Task: estimate the DFT-r2SCAN result for tungsten substituting for indium near the interface of amorphous Al2O3 on amorphous In3GaZn2O8 (0.3 Å into the a-In3GaZn2O8 from interface 1) (remark: one site in one model; one charge is only metastable; the same calculation in HSE06 missed its lab check).
Answer: transition level above valence band of amorphous In3GaZn2O8 (+3/+2) 2.26 eV

Task: estimate the PBEsol ΔSCF on r²SCAN+rVV10 geometries result for a C atom (in C2H6Ga; bonded to 3 H and Ga; one of 2 alike) of reacted GaMe3 (split into C2H6ClGa (with Cl from the slab, with no bond to the surface) and CH3 (on Si)) on Si(100)-(2×1), with one Cl on each dimer atom (coverage 0.85 per nm²) (remark: its lab check passed, but had no case like this; other products may be lower).
Answer: core-level C 1s binding energy (from the vacuum level of the adsorbate-free surface, calibrated to one measured line) 289.24 eV